Within r2SCAN+rVV10, the reaction BH3(g) → BH2* + H* (dissociative adsorption) at the two atoms of one dimer (bare Si and bare Si) on clean Si(001)-2×1 (4-dimer supercell) (1.18 nm² cell) is found to have a d_B-Si (new bond, final state) of 1.95 Å and a d_H-Si (new bond, final state) of 1.50 Å.
(ethylcyclopentadienyl)(pyrrolyl)ruthenium adsorbed on a full inhibitor layer of acetic acid (bound by AcOH + OH* → C2H3O2* + H2O; 3.4 per nm²), less one molecule per cell, on amorphous SiO2 with 4.1 OH per nm² (1.45 nm² cell) was studied in transition-state theory on rev-vdW-DF2//r2SCAN+rVV10 (remark: not checked against measurements; one patch of a glass that a learned potential made; the slab has a lower form; with estimated vibrations), where its molecular desorption activation energy from the local Arrhenius slope at 250 °C equals 0.91 eV, its log10(k_des/s⁻¹) for molecular desorption at 150 °C equals 7.1, its log10(k_des/s⁻¹) for molecular desorption at 250 °C equals 9.2 and its log10(k_des/s⁻¹) for molecular desorption at 350 °C equals 10.6.
an isolated Co adatom on a pseudomorphic Ni monolayer on Cu(100) was studied in r2SCAN+rVV10 (remark: not checked against measurements; the added element's arrangement is assumed), where its hopping barrier along the easiest diffusion direction equals 0.851 eV and its exchange diffusion barrier with a surface atom equals 0.789 eV.
Within scalar-relativistic r2SCAN, the W–Os pair (neutral atoms, isolated) (lowest electronic state found) is found to have an energy gap between the two lowest electronic configurations found at 0.45 Å of 0.36 eV, an energy gap between the two lowest electronic configurations found at 0.5 Å of 0.68 eV, an energy gap between the two lowest electronic configurations found at 0.6 Å of 0.14 eV, an energy gap between the two lowest electronic configurations found at 0.7 Å of 0.62 eV, an energy gap between the two lowest electronic configurations found at 0.9 Å of 0.23 eV and an energy gap between the two lowest electronic configurations found at 1 Å of 0.36 eV.
Within B2GP-PLYP-D3(BJ)//ωB97X-D3(BJ), the gas-phase dissociative electron attachment e⁻ + TaCl4(OPh) → TaCl4⁻ + OPh (remark: not checked against measurements; a ground state's spin is unsure; spin-contaminated) is found to have a reaction threshold energy from thermochemistry at 0 K of 1.94 eV.
Within r2SCAN + transition-state theory with a kT/h prefactor, oxygen vacancy near the a-HfO2/a-In3GaZn2O8 interface (0.5 Å into the amorphous In3GaZn2O8 from interface 1, total charge +1, reaction: H in the O vacancy → the vacancy + H on a nearby anion) (remark: one path at one site in one model; not checked against measurements) is found to have a log10(k_f/s⁻¹) with zero-point energy correction at 125 °C of -4.0 and a log10(k_f/s⁻¹) with zero-point energy correction at 400 °C of 3.2.
Within LDA, wz-AlN with a cation-site B concentration of 8.33% ((0001) film at -3% biaxial strain, one quasi-random Al44B4N48 cell, single domain) (remark: not checked against measurements) is found to have a stiffness coefficient C11 of 476 GPa, a stiffness coefficient C12 of 197 GPa, a stiffness coefficient C13 of 123 GPa, a stiffness coefficient C33 of 471 GPa and a stiffness coefficient C44 of 108 GPa.
Within HSE06, a zinc–oxygen divacancy in InGaZnO4 [P2/m, No. 10] (Ga and Zn ordered in rows, charge +1, spin 1/2, on the O site with 2 Ga and 2 Zn at a mean 1.99 Å, about C1 symmetry, nucleus: In with 6 O at 2.13 to 2.21 Å, 2.21 Å from the atom with the most spin) (remark: the isotropic part lacks core polarization) is found to have a smallest-magnitude principal component of the indium-115 hyperfine interaction of -123 MHz, an indium-115 hyperfine tensor eigenvalue with the second-largest absolute value of -124 MHz and a ¹¹⁵In HFC tensor principal value of greatest magnitude of -127 MHz.